DFT results

Task: estimate the r²SCAN result for an In atom (bonded to 6 O; 3.77 Å from the defect) at interstitial H (charge +1; as a hydroxyl; nearest metals Ga at 2.3 Å, Zn at 2.4 Å, Ga at 2.7 Å, Zn at 2.9 Å and Ga at 3.6 Å) in amorphous In-Ga-Zn oxide (In:Ga:Zn = 1:1:2) (remark: such values missed their lab check, which had only other elements; a learned potential made the glass).
Answer: ¹¹⁵In quadrupolar coupling constant C_Q -167 MHz and asymmetry parameter of the nuclear quadrupole interaction 0.70

Task: estimate the HSE06 on r2SCAN geometries result for an In atom (bonded to 6 O; 3.80 Å from the defect) at an O vacancy (charge 0; the missing O was bonded to 4 Zn; nearest metals Zn at 1.5 Å, Zn at 1.8 Å, Zn at 2.0 Å, Zn at 2.4 Å and Zn at 3.2 Å) in amorphous InZnO_x (In/Zn = 1/5) (remark: such values missed their lab check, which had only other elements; a learned potential made the glass).
Answer: ¹¹⁵In quadrupolar coupling constant C_Q -193 MHz

Task: estimate the HSE06 on r2SCAN geometries result for an In atom (bonded to 5 O; 2.95 Å from the defect) at an O vacancy holding two H (charge +2; as one H on metal and a hydroxyl; the missing O was bonded to 4 In; nearest metals In at 2.0 Å, In at 2.3 Å, In at 2.4 Å, In at 2.7 Å and In at 3.6 Å) in amorphous oxide with a metal composition of In:Ga:Zn = 2:1:1 (remark: such values missed their lab check, which had only other elements; a learned potential made the glass).
Answer: ¹¹⁵In quadrupolar coupling constant C_Q 180 MHz

Q: What does LAK on r2SCAN geometries give for an In atom (bonded to 6 O; to 5 O without the defect; 2.41 Å from the defect) at interstitial H (charge +1; as a hydroxyl; nearest metals Zn at 2.3 Å, Zn at 2.4 Å, In at 2.4 Å, Zn at 2.4 Å and In at 2.8 Å) in amorphous InZnO_x (In/Zn = 1/2) (remark: such values missed their lab check, which had only other elements; a learned potential made the glass)?
A: The ¹¹⁵In quadrupolar coupling constant C_Q is 175 MHz.

Q: What does r2SCAN with semicore states give for an In atom (bonded to 6 O at 2.15 to 2.29 Å) in amorphous oxide with a metal composition of In:Ga:Zn = 3:1:2 (no defects, quench #3) (remark: such values missed their lab check, which had only other elements; a learned potential made the glass)?
A: The ¹¹⁵In quadrupolar coupling constant C_Q is 138 MHz.

Task: estimate the LAK on r2SCAN geometries result for an In atom (bonded to 5 O; 4.00 Å from the defect) at an O vacancy holding one H (charge +1; as H on metal; the missing O was bonded to 1 Ga and 2 Zn; nearest metals Zn at 2.1 Å, Ga at 2.2 Å, Zn at 2.5 Å, Zn at 3.3 Å and Ga at 3.8 Å) in amorphous InGaZnO4 of low density (5.53 g/cm³) (remark: such values missed their lab check, which had only other elements; a learned potential made the glass; includes a lasting rearrangement of the glass).
Answer: ¹¹⁵In quadrupolar coupling constant C_Q -249 MHz

Q: What does HSE06 on r2SCAN geometries give for an In atom (bonded to 5 O; 3.88 Å from the defect) at an O vacancy holding one H (charge +1; as H on metal; the missing O was bonded to 3 In; nearest metals In at 2.0 Å, In at 2.1 Å, In at 2.2 Å, In at 3.7 Å and In at 3.7 Å) in amorphous InGaO_x (In/Ga = 3/1) (remark: such values missed their lab check, which had only other elements; a learned potential made the glass)?
A: The ¹¹⁵In quadrupolar coupling constant C_Q is -448 MHz.

Task: estimate the r2SCAN with semicore states result for an In atom (bonded to 5 O at 2.01 to 2.33 Å) in amorphous oxide with a metal composition of In:Ga:Zn = 3:1:1 (no defects, quench #4) (remark: such values missed their lab check, which had only other elements; a learned potential made the glass).
Answer: ¹¹⁵In quadrupolar coupling constant C_Q -381 MHz

Task: estimate the r2SCAN with semicore states result for an In atom (bonded to 6 O at 2.10 to 2.38 Å) in amorphous In-Ga oxide (In:Ga = 1:1) (defect-free, quenched sample 3) (remark: such values missed their lab check, which had only other elements; a learned potential made the glass).
Answer: ¹¹⁵In quadrupolar coupling constant C_Q -195 MHz

Task: estimate the HSE06 on r2SCAN geometries result for an In atom (bonded to 6 O; 2.79 Å from the defect) at interstitial H (charge +1; as a hydroxyl; nearest metals In at 2.6 Å, In at 2.7 Å, In at 2.8 Å, In at 2.9 Å and In at 3.1 Å) in a-In2O3 (remark: such values missed their lab check, which had only other elements; a learned potential made the glass).
Answer: ¹¹⁵In quadrupolar coupling constant C_Q 268 MHz

Task: estimate the HSE06 on r2SCAN geometries result for an In atom (bonded to 6 O; to 5 O without the defect; 3.06 Å from the defect) at interstitial H (charge +1; as a hydroxyl; nearest metals Ga at 2.3 Å, Zn at 2.6 Å, Ga at 2.9 Å, In at 3.1 Å and Ga at 3.2 Å) in amorphous oxide with a metal composition of In:Ga:Zn = 2:2:1 (remark: such values missed their lab check, which had only other elements; a learned potential made the glass; includes a lasting rearrangement of the glass).
Answer: ¹¹⁵In quadrupolar coupling constant C_Q 321 MHz

Q: What does LAK on r2SCAN geometries give for an In atom (bonded to 5 O; 3.66 Å from the defect) at an O vacancy holding two H (charge +2; as one H on metal and a hydroxyl; the missing O was bonded to 3 In; nearest metals In at 2.0 Å, In at 2.3 Å, In at 2.6 Å, In at 2.9 Å and In at 3.3 Å) in amorphous oxide with a metal composition of In:Ga:Zn = 5:1:6 (remark: such values missed their lab check, which had only other elements; a learned potential made the glass)?
A: The ¹¹⁵In quadrupolar coupling constant C_Q is -223 MHz.

Q: What does r²SCAN give for an In atom (bonded to 5 O; 3.87 Å from the defect) at an O vacancy (charge 0; the missing O was bonded to 2 In and 2 Ga; nearest metals In at 2.1 Å, In at 2.1 Å, Ga at 2.1 Å, Ga at 2.4 Å and In at 3.5 Å) in amorphous In-Ga-Zn oxide (In:Ga:Zn = 3:2:1) (remark: such values missed their lab check, which had only other elements; a learned potential made the glass)?
A: The ¹¹⁵In quadrupolar coupling constant C_Q is 282 MHz and the asymmetry parameter of the nuclear quadrupole interaction is 0.06.

Task: estimate the r²SCAN result for an In atom (bonded to 5 O and 1 H; to 5 O without the defect; 2.20 Å from the defect) at interstitial H (charge -1; as H on metal; nearest metals Zn at 1.6 Å, Zn at 1.8 Å, In at 2.2 Å, Zn at 2.6 Å and Zn at 3.4 Å) in amorphous InZnO_x (In/Zn = 1/3) (remark: such values missed their lab check, which had only other elements; a learned potential made the glass; usually not the lowest form at this charge; includes a lasting rearrangement of the glass; the sign means little, as η is near 1).
Answer: ¹¹⁵In quadrupolar coupling constant C_Q 159 MHz and asymmetry parameter of the nuclear quadrupole interaction 0.97

Task: estimate the HSE06 on r2SCAN geometries result for an In atom (bonded to 6 O; 3.93 Å from the defect) at interstitial H (charge +1; as a hydroxyl; nearest metals In at 2.6 Å, In at 2.7 Å, In at 2.7 Å, In at 2.8 Å and In at 3.0 Å) in amorphous InZnO_x (In/Zn = 5/1) (remark: such values missed their lab check, which had only other elements; a learned potential made the glass).
Answer: ¹¹⁵In quadrupolar coupling constant C_Q 238 MHz

Task: estimate the LAK on r2SCAN geometries result for an In atom (bonded to 5 O; to 6 O without the defect; 2.45 Å from the defect) at an O vacancy (charge 0; the missing O was bonded to 3 In and 1 Zn; nearest metals Zn at 1.6 Å, In at 2.0 Å, In at 2.2 Å, In at 2.4 Å and In at 3.6 Å) in amorphous In-Ga-Zn oxide (In:Ga:Zn = 5:1:3) (remark: such values missed their lab check, which had only other elements; a learned potential made the glass; it may ionize in a larger cell).
Answer: ¹¹⁵In quadrupolar coupling constant C_Q 167 MHz